First-principles data

- O vacancy near the interface of monoclinic-phase HfO₂(001) on an amorphous SiO₂ layer, 0.2 Å into the monoclinic HfO2 from interface 1, total charge +1, reaction: H in the O vacancy → the vacancy + H on a nearby anion: DFT-HSE06 (remark: one path at one site in one model; a route with other bond changes is lower; an end point may not be fully relaxed; the path dips below its start; not checked against measurements) Ea,fwd 2.15 eV
- regular aluminum-oxygen bond near the interface of amorphous Al₂O₃ on amorphous InGa₃Zn₂O₈, 0.1 Å into the amorphous InGa3Zn2O8 from interface 1, total charge 0, reaction: among the atoms of Al-O + H2, a step that breaks In-O and H-H and forms In-H, Zn-O and O-H: DFT-HSE06 (remark: one path at one site in one model; a more direct path may be much lower; not checked against measurements) Ea,fwd 0.97 eV, reverse activation energy 0.09 eV